First-principles data

crystal  system  method  ground-state QTAIM charge of C [e]  QTAIM charge of C in the presence of the core hole, including the hole's charge [e]  number of electrons gained by the adsorbate on core-hole formation from Bader analysis, which overestimates the charge transfer
Ru(0001) surface with a monolayer of hydrogen adsorbed at fcc hollow sites  C atom (in a molecule with no bond to the surface; bonded to 2 H, C and Al; one of 3 alike) of intact adsorbed AlEt3, adsorbed at an areal density of 0.99/nm²  r2SCAN on r2SCAN+rVV10 geometries  -0.64  -1.31  0.23